Computed values

crystal & symmetry & case & functional & result \\
\hline
AuCu2Zn & I4/mmm & (100) surface, 5.6 Å film & r2SCAN+SOC & work function φ 4.59 eV \\
β-MoGe2 (100) surface & I4/mmm, No. 139 & 8.2 Å film & r2SCAN+SOC & work function φ 4.73 eV \\
CsNaTlBi & R3m, No. 160 & neutral interstitial Na, 32-atom cell, from the pure elements & PET-OMat-S (machine-learned potential) & formation enthalpy 0.13 eV \\
SrAgZn2In & C2, No. 5 & Li incorporated on the Ag sublattice, 1 in 5 & r2SCAN+SOC & electronic density of states near the Fermi level (within about 0.4 eV) 0.469 states/eV per atom \\